{"formula": "Ag2 Li1 Sb1", "sg": "P6₃/mmc, hexagonal", "xc": "PBEsol", "formation energy [eV atom⁻¹]": -0.15}